Simulation summary

According to HISS, tetragonal Ti2Li [No. 139] (on the lattice of Ti2Ag) has a lowest optical phonon at the zone centre (negative if imaginary) of 257.9 cm⁻¹. At the SevenNet-l3i5+D3(BJ) (machine-learned potential) level, trigonal Mg2CdHgTe4 [No. 156] shows a lowest optical phonon at the zone centre (negative if imaginary) of 17.86 cm⁻¹. According to PBEsol, calcite-type magnesium carbonate (-0.75% biaxial strain in the (0001) plane) has a lowest optical phonon at the zone centre (negative if imaginary) of 213.6 cm⁻¹, a mean lattice thermal conductivity at 300 K of 16.56 W/(m K), a lattice thermal conductivity across the c axis at 300 K of 16.63 W/(m K), a lattice thermal conductivity along the c axis at 300 K of 16.42 W/(m K) and a mean lattice thermal conductivity at 300 K with a single isotope of each element of 16.88 W/(m K). When unstrained MgCO3 (magnesite, R-3c) is measured, the thermal conductivity is 5.82 W/(m K) (298 K, natural) and the thermal conductivity is 5.83 W/(m K) (polycrystal, 298 K, average over crystal orientations). According to r²SCAN, CrMo3Ru2 [R-3m] has a lowest optical phonon at the zone centre (negative if imaginary) of 80.89 cm⁻¹. At the MEAM (force field) level, rock-salt titanium carbide (-0.75% uniaxial strain along [001]) shows a lowest optical phonon at the zone centre (negative if imaginary) of 685.5 cm⁻¹. At the PBEsol level, cubic Ca3NSb [No. 221] (at 3 GPa) shows a lowest optical phonon at the zone centre (negative if imaginary) of 116.6 cm⁻¹, a mean lattice thermal conductivity at 300 K of 7.677 W/(m K) and a mean lattice thermal conductivity at 300 K with a single isotope of each element of 7.851 W/(m K). According to r²SCAN, hexagonal Y2Ni2Te [No. 187] has a lowest optical phonon at the zone centre (negative if imaginary) of 82.92 cm⁻¹. At the r²SCAN level, monoclinic La3Y3Bi3Te2Se [No. 8] (at 3 GPa) shows a lowest optical phonon at the zone centre (negative if imaginary) of 51.46 cm⁻¹. According to LDA, molybdenum trioxide-II has a lowest optical phonon at the zone centre (negative if imaginary) of 101.1 cm⁻¹. According to PBEsol, monoclinic Li2Ga2Se3Te [No. 5] (+2% biaxial strain in the (010) plane, other dimensions held) has a lowest optical phonon at the zone centre (negative if imaginary) of 61.44 cm⁻¹, a mean electronic relative permittivity of 6.460 and a long-wavelength refractive index (mean over directions) of 2.542. According to PBEsol, tetragonal BaY4Ca [No. 123] has a lowest optical phonon at the zone centre (negative if imaginary) of 37.01 cm⁻¹. According to EAM (force field), tetragonal WPtAg [No. 129] (+2.4% biaxial strain in the (001) plane) has a lowest optical phonon at the zone centre (negative if imaginary) of 50.62 cm⁻¹. According to HSE06, orthorhombic AlFeO3 [No. 38] (remark: not the ground state; doubtful) has a lowest optical phonon at the zone centre (negative if imaginary) of 220.2 cm⁻¹. According to r²SCAN+D3(BJ), rhombohedral aluminum monoselenide [No. 160] has a lowest optical phonon at the zone centre (negative if imaginary) of 66.48 cm⁻¹, a mean lattice thermal conductivity at 300 K of 25.40 W/(m K), a lattice thermal conductivity across the c axis at 300 K of 37.23 W/(m K), a lattice thermal conductivity along the c axis at 300 K of 1.723 W/(m K) and a mean lattice thermal conductivity at 300 K with a single isotope of each element of 29.04 W/(m K). At the AM05 level, tetragonal IrIn2 [No. 123] shows a lowest optical phonon at the zone centre (negative if imaginary) of 90.17 cm⁻¹. At the PBEsol level, monoclinic CsKScBiSe4 [No. 10] shows a lowest optical phonon at the zone centre (negative if imaginary) of 43.00 cm⁻¹, a mean electronic relative permittivity of 7.918 and a long-wavelength refractive index (mean over directions) of 2.814. According to PET-OMat-S (machine-learned potential), monoclinic Y4AsP2Se [No. 10] (+1.5% biaxial strain in the (001) plane, other dimensions held) has a lowest optical phonon at the zone centre (negative if imaginary) of 97.34 cm⁻¹. According to PBEsol, monoclinic BaWAs3 [No. 12] (at 1.5 GPa) has a lowest optical phonon at the zone centre (negative if imaginary) of 58.28 cm⁻¹. According to PBEsol, monoclinic niobium diarsenide [No. 12] (+1.5% biaxial strain in the (001) plane, other dimensions held) has a lowest optical phonon at the zone centre (negative if imaginary) of 127.9 cm⁻¹. According to PBEsol, In6AlP6Sb [R3m] has a lowest optical phonon at the zone centre (negative if imaginary) of 24.20 cm⁻¹. According to PBEsol, tetragonal Cu8Ga [No. 139] (on the lattice of Pd8Ga) has a lowest optical phonon at the zone centre (negative if imaginary) of 79.44 cm⁻¹. At the PET-OMat-S (machine-learned potential) level, tetragonal HfV2WO10 [No. 75] shows a lowest optical phonon at the zone centre (negative if imaginary) of 42.81 cm⁻¹. According to PET-OMAD-S (machine-learned potential), monoclinic Al4N3P [No. 6] (-1.5% biaxial strain in the (001) plane) has a lowest optical phonon at the zone centre (negative if imaginary) of 153.4 cm⁻¹. According to HISS, tetragonal TiNbN [No. 129] has a lowest optical phonon at the zone centre (negative if imaginary) of 134.6 cm⁻¹. At the HSE06 level, cubic YPdAg4 [No. 216] shows a lowest optical phonon at the zone centre (negative if imaginary) of 40.72 cm⁻¹. According to r²SCAN+D3(BJ), HBr phase III [Cmc21] (at 1 GPa) has a lowest optical phonon at the zone centre (negative if imaginary) of 56.13 cm⁻¹. According to r²SCAN, TiRuCoGa [F-43m] (at 8 GPa) has a lowest optical phonon at the zone centre (negative if imaginary) of 242.9 cm⁻¹. At the r²SCAN level, KRbMg3GeP4 [P2] (-2.4% uniaxial strain along [001]) shows a lowest optical phonon at the zone centre (negative if imaginary) of 57.80 cm⁻¹. At the r²SCAN level, tetragonal WRh4 [No. 139] shows a lowest optical phonon at the zone centre (negative if imaginary) of 93.26 cm⁻¹. According to PBEsol, rhombohedral SrNiAgZn [No. 160] has a lowest optical phonon at the zone centre (negative if imaginary) of 76.68 cm⁻¹. According to PET-OMAD-S+D3(BJ) (machine-learned potential), trigonal W4S3Se5 [No. 156] has a lowest optical phonon at the zone centre (negative if imaginary) of 21.44 cm⁻¹. At the PBEsol level, tetragonal Ga2GeS [No. 122] shows a lowest optical phonon at the zone centre (negative if imaginary) of 70.94 cm⁻¹.